Sn$_{2}$O$_{3}$ (tin oxide) (Iba2, #45)
functional: r2SCAN+rVV10
density ρ: 6.27 g/cm^3
decomposition energy ΔE$_{d}$ (compound minus competing phases): 45 meV atom⁻¹
crystal binding energy relative to isolated atoms: 4.81 eV/atom